Crystal & Space group & System & Method & Volume per atom [A^3/atom] \\
\hline
C1 N2 Ti6 Zr3 & #12 & (001) plane strained biaxially by +1.6% & r²SCAN & 15.7 \\
Ba1 Ca1 Ge4 Ni2 Ru2 & #21 & - & r2SCAN+rVV10 & 18.5 \\